Simulation summary

According to hybrid DFT (HSE06), InBa11Sb9 in Iba2 has a theoretical direct band gap of 1.35 eV, a theoretical band gap in the presence of spin-orbit coupling of 1.13 eV and a theoretical minimum direct band gap with spin-orbit coupling of 1.24 eV.